DFT results

Crystal, Case, Method, Remark, O 1s CLS vs. the average BE in the interior of the defect-free a-SiO₂ layer atop the channel [eV]
HfO₂/SiO₂:N/Si(001), O atom (bonded to 2 Si at 1.66 Å with an angle of 138°; 1.7 Å from the defect's centre; 0.1 Å into the Si from the Si/SiO2 interface at the channel's lower face) at a Si dangling bond (backed by two Si and one O) (charge 0; spin moment 1 μB; 0.4 Å into the Si from the Si/SiO2 interface at the channel's lower face) in a stack, r2SCAN ΔSCF on HSE06 geometries, atoms' shifts narrowly missed their lab check; one small model of the interface; the mean of any spin-split line; includes this model's interface dipole, -0.95